- tetragonal CuAlCl4 [P-42c]: r2SCAN net spin moment 0.00 Bohr magnetons per atom
- A15 Nb3Os [Pm-3n]: r2SCAN net spin moment 0.00 Bohr magnetons per atom
- orthorhombic ZnV3O7 [Pnma]: r2SCAN+U net spin moment 0.27 Bohr magnetons per atom
- Sr16BeZn7P16 [P1]: HSEsol net spin moment 0.00 Bohr magnetons per atom